optB86b-vdW on r2SCAN geometries predicts that dissolved In in NbN in P-6m2 (rich limits set by the pure elements or spontaneous vacancies, ignoring other compounds) (remark: the same calculation in r2SCAN missed its lab check) has an equilibrium activation energy for diffusion by the Nb vacancy mechanism, relative to its most stable site (Nb-rich limit) of 6.33 eV, an equilibrium activation energy Q for diffusion via N vacancies in the Nb-rich limit, measured from its lowest-energy site of 8.88 eV, an equilibrium activation energy Q for diffusion via Nb vacancies in the N-rich limit, measured from its lowest-energy site of 3.66 eV and an equilibrium activation energy for diffusion by the N vacancy mechanism, relative to its most stable site (N-rich limit) of 16.89 eV.